Crystal; Case; Theory; Remark; Result
the aqueous cleavage of the Si-N bond of Si(NH2)2F-NHSiH3 (a cluster model of silicon nitride) by water (helped by H2SO4); 3 further explicit waters, etchant at 1 mol/L, its parts already together, associative path; PBE0-D3(BJ)/SMD//B3LYP-D4; this method missed its lab check; "free energy of the seventh intermediate, an adduct, with respect to the isolated reactants at 25 °C -91.2 kJ mol⁻¹; Gibbs energy of the eighth intermediate relative to the separated reactants (adduct, 25 °C) -98.9 kJ/mol; Gibbs energy of the ninth transition state relative to the separated reactants (Si-N breaks, 25 °C) -78.4 kJ/mol; relative Gibbs energy of the post-reaction complex (25 °C, separated reactants as zero) -120.7 kJ mol⁻¹"
H3PO4-aided reaction of Si(NH2)F2-NHSiH3 (SiN cluster model) with liquid water to break the Si-N bond; 3 further explicit waters, etchant at 1 mol/L, associative path; ωB97M-V/SMD//B3LYP-D4; this method missed its lab check; "free energy of the seventh intermediate, an adduct, with respect to the isolated reactants at 25 °C -56.7 kJ mol⁻¹; Gibbs energy of the eighth transition state relative to the separated reactants (Si-N breaks, 25 °C) -10.9 kJ/mol; relative Gibbs energy of the post-reaction complex (25 °C, separated reactants as zero) -63.9 kJ mol⁻¹"